Ru$_{4}$NiAl$_{3}$Ge$_{2}$ [C2/m, No. 12] by r²SCAN → density of states within about 0.4 eV of the Fermi energy 0.201 states/eV per atom, ΔH$_{mix}$ relative to Ru$_{4}$NiGe$_{5}$ (C2/m) and Ru$_{4}$NiAl$_{5}$ (C2/m) -76.07 meV per atom